We ran HSE06 on I1 O6 Si3 (space group R-3m, No. 166) and found that its calculated direct band gap is 2.92 eV.

When Hg2 K1 Mo2 Nb1 Se4 Te2 (space group Cm, No. 8) is calculated with HSE06, the calculated direct band gap is 0.89 eV.